First-principles data

monoclinic molybdenum telluride (MoTe2) (#12); r2SCAN+D4; net magnetization 0.00 Bohr magnetons per atom